We ran DFT-LDA on a neutral vacant O site (VO) in cubic rhenium(VI) oxide (32-atom supercell) (remark: doubtful) and found that its average DOS within approximately ±0.4 eV of the Fermi level is 0.321 states/eV per atom.
We ran AM05 on substitutional Ta on the Ti site (TaTi) in Ti₂CSn MAX phase in P6₃/mmc (6.25% Ta doping) and found that its average DOS within approximately ±0.4 eV of the Fermi level is 0.500 states/eV per atom.
When Nb substituting for Hf in HfTiN2 in P4/mmm (1 in 8) is calculated with vdW-DF-cx, the average DOS within approximately ±0.4 eV of the Fermi level is 0.377 states/eV per atom.
We ran DFT-LDA on a neutral vacant Cu site (VCu) (site 1 of 4) in Cu₇Pd in Pmmm (32-atom supercell) and found that its average DOS within approximately ±0.4 eV of the Fermi level is 0.316 states/eV per atom.
When a (112̄0)-oriented surface of nickeline (nickel monoarsenide) in P6₃/mmc (film 9.1 angstroms in thickness) is calculated with r2SCAN meta-GGA, the average DOS within approximately ±0.4 eV of the Fermi level is 0.515 states/eV per atom.
We ran DFT (PBE) on Heusler SnFe₂Ti in Fm3̄m and found that its average DOS within approximately ±0.4 eV of the Fermi level is 0.411 states/eV per atom.
When substitutional O on the N site (ON) (site 1 of 2) in Ga₅N₂P₂As in Cm (1/6 substitution) is calculated with DFT-LDA, the average DOS within approximately ±0.4 eV of the Fermi level is 0.114 states/eV per atom.
We ran DFT (PBEsol) on In substituting for Ta in W2CTa in R-3m (1 in 7) and found that its average DOS within approximately ±0.4 eV of the Fermi level is 0.508 states/eV per atom.
When a neutral C-on-Si antisite defect (CSi) (site 1 of 3) in SnSi₃CGe₃ in P3m1 (32-atom supercell) is calculated with GFN1-xTB (tight binding), the average DOS within approximately ±0.4 eV of the Fermi level is 0.184 states/eV per atom.
When Cu3Zn3P4 in P-43m is calculated with revTPSS, the average DOS within approximately ±0.4 eV of the Fermi level is 0.412 states/eV per atom.
When substitutional As on the Sb site (AsSb) in Au₅Sb in R32 (1/4 substitution) is calculated with DFT (PBEsol) (remark: doubtful), the average DOS within approximately ±0.4 eV of the Fermi level is 0.316 states/eV per atom.
We ran PBE+D3(BJ) on a neutral S interstitial in NbSnS4 in P2/m (24-atom cell) and found that its average DOS within approximately ±0.4 eV of the Fermi level is 0.309 states/eV per atom.
When a neutral Pd vacancy (12-fold site) in Pd5CdAs in P4/mmm (28-atom cell) is calculated with r2SCAN meta-GGA, the average DOS within approximately ±0.4 eV of the Fermi level is 0.341 states/eV per atom.
We ran r2SCAN meta-GGA on substitutional In on the Si site (InSi) (next to 1 Co and 3 Ni) in NiCo₂Si₆ in P3̄m1 (16.7% In doping) and found that its average DOS within approximately ±0.4 eV of the Fermi level is 0.307 states/eV per atom.
When a neutral vacant Co site (VCo) (next to 8 Co and 4 Nb) in Co₆NbTa in P4/mmm (32-atom supercell) is calculated with DFT (PBE), the average DOS within approximately ±0.4 eV of the Fermi level is 1.123 states/eV per atom.
When Pb₂Si₄C₅Ge in Cm is calculated with DFT-LDA (remark: doubtful: the cells may differ in a second way, such as a distortion that only some of them made, so their differences needn't come from the stated change), the average DOS within approximately ±0.4 eV of the Fermi level is 0.218 states/eV per atom.
When a neutral Ti vacancy (site 3 of 4) in Ti8N5 in P-4m2 (26-atom cell) is calculated with r2SCAN meta-GGA, the average DOS within approximately ±0.4 eV of the Fermi level is 0.560 states/eV per atom.
When a neutral vacant Ta site (VTa) in Co₂TaZr₂Si₃ in Cmc2₁ (48-atom supercell) is calculated with r2SCAN+rVV10, the average DOS within approximately ±0.4 eV of the Fermi level is 0.626 states/eV per atom.
When substitutional Cu on the Ni site (CuNi) (site 6 of 6) in Pt₃Ni₆TaTi₂ in Pmm2 (8.33% Cu doping) is calculated with DFT-LDA, the average DOS within approximately ±0.4 eV of the Fermi level is 0.697 states/eV per atom.
When substitutional Br on the Te site (BrTe) in PtTe in R3̄m (1/14 substitution) is calculated with r2SCAN+D3(BJ), the average DOS within approximately ±0.4 eV of the Fermi level is 0.420 states/eV per atom.
When substitutional Bi on the Sb site (BiSb) in GaMg₆Sb in Pmm2 (1/4 substitution) is calculated with r2SCAN meta-GGA, the average DOS within approximately ±0.4 eV of the Fermi level is 0.405 states/eV per atom.
When BiPdAu₂ in P4/mmm is calculated with DFT (PBE), the average DOS within approximately ±0.4 eV of the Fermi level is 0.388 states/eV per atom.
When substitutional Ga on the Si site (GaSi) in Pd₂SiGe in Pmc2₁ (1/8 substitution) is calculated with r2SCAN meta-GGA, the average DOS within approximately ±0.4 eV of the Fermi level is 0.245 states/eV per atom.
We ran DFT (PBEsol) on neutral C at an interstitial site (Cᵢ) in δ-hafnium(III) nitride (32-atom supercell) and found that its average DOS within approximately ±0.4 eV of the Fermi level is 0.271 states/eV per atom.